First-principles data

r²SCAN predicts that O12 Rb2 Te3 U1 (#166) has an absolute value of the spin moment μS at the U site (SOC included) of 0.87 μ_B.

r²SCAN gives Ca1 Eu2 O6 Os1 (#14) an absolute value of the spin moment μS at the Eu site (SOC included) of 6.27 μ_B, an absolute value of the spin moment μS at the Os site (SOC included) of 1.33 μ_B and a total spin moment (SOC included) of 10.05 μB per formula unit.

r2SCAN+U+rVV10 predicts that Cl8 Li2 Mn1 Np1 (#10) has an absolute value of the spin moment μS at the Mn site (SOC included) of 4.44 μ_B and an absolute value of the spin moment μS at the Np site (SOC included) of 2.70 μ_B.

r²SCAN gives Au3 Ge4 La2 Ti1 (#115) an absolute value of the spin moment μS at the Ti site (SOC included) of 0.72 μ_B and a total spin moment (SOC included) of 1.11 μB per formula unit.

r2SCAN+rVV10 gives Br8 Cs1 Pa2 (#2) an absolute value of the spin moment μS at the Pa site (SOC included) of 1.12 μ_B and a total spin moment (SOC included) of 2.89 μB per formula unit.

r²SCAN predicts that Fe1 Pb3 Zr5 (#193) has an absolute value of the spin moment μS at the Fe site (SOC included) of 2.35 μ_B and a total spin moment (SOC included) of 1.01 μB per formula unit.

r²SCAN predicts that Am2 Fr1 Li1 O4 (#63) has an absolute value of the spin moment μS at the Am site (SOC included) of 5.18 μ_B and a total spin moment (SOC included) of 11.67 μB per formula unit.

r²SCAN predicts that NaSr2OsO6 (P21/c) has an absolute value of the spin moment μS at the Os site (SOC included) of 0.40 μ_B and a total spin moment (SOC included) of 0.95 μB per formula unit.

r2SCAN+U predicts that Cr1 F6 Tl2 (#164) has an absolute value of the spin moment μS at the Cr site (SOC included) of 1.64 μ_B.

r2SCAN+U gives Pu7SiCl12 (R-3) an absolute value of the spin moment μS at the Si site (SOC included) of 0.17 μ_B and a total spin moment (SOC included) of 39.03 μB per formula unit.

r2SCAN+rVV10 predicts that Au1 K1 Pu1 S3 (#63) has an absolute value of the spin moment μS at the Pu site (SOC included) of 3.91 μ_B.

r²SCAN predicts that CaCuPuSe3 (Cmcm) has an absolute value of the spin moment μS at the Pu site (SOC included) of 4.61 μ_B and a total spin moment (SOC included) of 4.84 μB per formula unit.

r2SCAN+rVV10 predicts that Cs1 S5 Sc1 U1 (#63) has an absolute value of the spin moment μS at the U site (SOC included) of 1.74 μ_B.

r²SCAN predicts that Cu4W3MoO16 (P1) has an absolute value of the spin moment μS at the Cu site (SOC included) of 0.67 μ_B.

r2SCAN+U gives Na2 Ni1 O4 Pt1 (#10) an absolute value of the spin moment μS at the Ni site (SOC included) of 1.69 μ_B.

r2SCAN+rVV10 gives Np1 Se4 Sr2 (#55) an absolute value of the spin moment μS at the Np site (SOC included) of 2.89 μ_B.

r²SCAN predicts that As2 Eu1 Hf1 (#166) has an absolute value of the spin moment μS at the Eu site (SOC included) of 6.65 μ_B.

r²SCAN predicts that ZrNi8Au3 (R3m) has an absolute value of the spin moment μS at the Ni site (SOC included) of 0.42 μ_B and a total spin moment (SOC included) of 2.93 μB per formula unit.

r²SCAN gives Co1 Sn1 Zn1 (#11) an absolute value of the spin moment μS at the Co site (SOC included) of 1.35 μ_B and a total spin moment (SOC included) of 1.26 μB per formula unit.

r²SCAN predicts that Fe1 Np1 Rh2 (#123) has an absolute value of the spin moment μS at the Np site (SOC included) of 2.86 μ_B, an absolute value of the spin moment μS at the Fe site (SOC included) of 3.12 μ_B, an absolute value of the spin moment μS at the Rh site (SOC included) of 0.43 μ_B and a total spin moment (SOC included) of 0.57 μB per formula unit.

r²SCAN gives CaFeAuP (P4/nmm) an absolute value of the spin moment μS at the Fe site (SOC included) of 2.43 μ_B.

r²SCAN predicts that TaV2Mn3 (P4/mmm) has an absolute value of the spin moment μS at the V site (SOC included) of 1.95 μ_B and an absolute value of the spin moment μS at the Mn site (SOC included) of 2.76 μ_B.

r²SCAN gives Ir1 O4 Pt1 (#10) an absolute value of the spin moment μS at the Ir site (SOC included) of 0.33 μ_B.

r2SCAN+rVV10 predicts that Ce1 Na2 Se4 Sn1 (#10) has an absolute value of the spin moment μS at the Ce site (SOC included) of 0.78 μ_B and a total spin moment (SOC included) of 0.78 μB per formula unit.